According to HSE06 on r2SCAN geometries, an O atom (bonded to 2 In and 2 Zn at 1.90 to 2.32 Å) in amorphous InGaZnO_x (In/Ga/Zn molar ratio 10/1/1) (defect-free, quenched sample 1) (remark: such values missed their lab check; a learned potential made the glass) has a C_Q(¹⁷O) of 2.07 MHz.
At the LAK on r2SCAN geometries level, an O atom (bonded to 2 In and 1 Ga; 3.24 Å from the defect) at interstitial H (charge -1; as H on metal; nearest metals In at 1.8 Å, Zn at 2.0 Å, In at 2.8 Å, Ga at 2.9 Å and Zn at 3.2 Å) in amorphous InGaZnO_x (In/Ga/Zn molar ratio 1/3/2) (remark: such values missed their lab check; a learned potential made the glass; usually not the lowest form at this charge) shows a C_Q(¹⁷O) of 3.04 MHz.
At the LAK on r2SCAN geometries level, an O atom (bonded to 2 In, 1 Ga and 1 Zn; 2.77 Å from the defect) at interstitial H (charge -1; as a hydroxyl; nearest metals In at 2.5 Å, In at 2.6 Å, Zn at 2.6 Å, Zn at 2.8 Å and In at 2.9 Å) in amorphous InGaZnO_x (In/Ga/Zn molar ratio 1/1/2) (remark: such values missed their lab check; a learned potential made the glass; metals trap two of the electrons, and in HSE06 such forms are almost never as stable as charge +1; the sign means little, as η is near 1) shows a C_Q(¹⁷O) of 2.58 MHz.
According to LAK on r2SCAN geometries, an O atom (bonded to 2 Ga and 2 Zn; 2.87 Å from the defect) at interstitial H (charge -1; as H on metal; nearest metals Ga at 1.6 Å, Ga at 2.9 Å, Ga at 3.1 Å, In at 3.2 Å and In at 3.2 Å) in amorphous InGaZnO_x (In/Ga/Zn molar ratio 1/4/1) (remark: such values missed their lab check; a learned potential made the glass; usually not the lowest form at this charge; includes a lasting rearrangement of the glass) has a C_Q(¹⁷O) of 2.67 MHz.
According to HSE06 on r2SCAN geometries, an O atom (bonded to 3 In and 1 Zn; 3.55 Å from the defect) at interstitial H (charge -1; as a hydroxyl; nearest metals Ga at 2.4 Å, Zn at 2.6 Å, In at 2.7 Å, Ga at 2.8 Å and In at 2.9 Å) in amorphous In-Ga-Zn oxide (In:Ga:Zn = 3:2:1) (remark: such values missed their lab check; a learned potential made the glass; it may ionize in a larger cell; metals trap two of the electrons, and in HSE06 such forms are almost never as stable as charge +1) has a C_Q(¹⁷O) of 3.15 MHz.
According to LAK on r2SCAN geometries, an O atom (bonded to 2 In and 2 Zn; 3.37 Å from the defect) at an O vacancy (charge +2; the missing O was bonded to 1 In, 1 Ga and 2 Zn; nearest metals Zn at 1.6 Å, In at 2.3 Å, Zn at 2.3 Å, Ga at 2.7 Å and In at 3.4 Å) in amorphous phase of InGaZnO4 (270 K/ps quench) (remark: such values missed their lab check; a learned potential made the glass) has a C_Q(¹⁷O) of 1.78 MHz.
At the HSE06 on r2SCAN geometries level, an O atom (bonded to 2 In and 2 Zn; 3.92 Å from the defect) at an O vacancy holding one H (charge +1; as H on metal; the missing O was bonded to 2 In and 2 Zn; nearest metals Zn at 2.0 Å, Zn at 2.1 Å, In at 2.1 Å, In at 2.4 Å and Zn at 3.4 Å) in amorphous indium zinc oxide with an atomic In:Zn ratio of 1:2 (remark: such values missed their lab check; a learned potential made the glass) shows a C_Q(¹⁷O) of -2.09 MHz.
At the LAK on r2SCAN geometries level, an O atom (bonded to 1 In and 2 Ga at 1.85 to 2.22 Å) in amorphous InGaZnO_x (In/Ga/Zn molar ratio 3/1/2) (defect-free, quenched sample 1) (remark: such values missed their lab check; a learned potential made the glass) shows a C_Q(¹⁷O) of 5.78 MHz.
According to HSE06 on r2SCAN geometries, an O atom (bonded to 2 In and 2 Zn; 2.94 Å from the defect) at an O vacancy (charge 0; the missing O was bonded to 1 In and 3 Zn; nearest metals Zn at 1.7 Å, Zn at 1.8 Å, In at 2.0 Å, Zn at 2.4 Å and In at 3.3 Å) in amorphous indium zinc oxide with an atomic In:Zn ratio of 1:3 (remark: such values missed their lab check; a learned potential made the glass) has a C_Q(¹⁷O) of 1.58 MHz.
At the DFT-r2SCAN level, an O atom (bonded to 2 In and 2 Zn; 3.57 Å from the defect) at interstitial H (charge -1; as a hydroxyl; nearest metals Ga at 2.4 Å, Ga at 2.6 Å, Zn at 2.6 Å, In at 2.7 Å and In at 2.8 Å) in amorphous InGaZnO_x (In/Ga/Zn molar ratio 5/1/3) (remark: such values missed their lab check; a learned potential made the glass; it may ionize in a larger cell; metals trap two of the electrons, and in HSE06 such forms are almost never as stable as charge +1; includes a lasting rearrangement of the glass) shows a C_Q(¹⁷O) of 2.59 MHz and an asymmetry ηQ of the quadrupole coupling tensor of 0.73.
According to HSE06 on r2SCAN geometries, an O atom (bonded to 3 In; 3.73 Å from the defect) at interstitial H (charge +1; as a hydroxyl; nearest metals Ga at 2.4 Å, Zn at 2.5 Å, In at 2.5 Å, Zn at 2.7 Å and In at 2.7 Å) in amorphous InGaZnO_x (In/Ga/Zn molar ratio 4/2/3) (remark: such values missed their lab check; a learned potential made the glass) has a C_Q(¹⁷O) of 6.06 MHz.
At the DFT-r2SCAN level, an O atom (bonded to 4 In; to 3 In without the defect; 2.61 Å from the defect) at interstitial H (charge -1; as H on metal; nearest metals In at 1.8 Å, Ga at 1.9 Å, In at 2.8 Å, In at 3.0 Å and In at 3.2 Å) in amorphous InGaZnO_x (In/Ga/Zn molar ratio 3/1/1) (remark: such values missed their lab check; a learned potential made the glass; usually not the lowest form at this charge) shows a C_Q(¹⁷O) of -1.78 MHz and an asymmetry ηQ of the quadrupole coupling tensor of 0.56.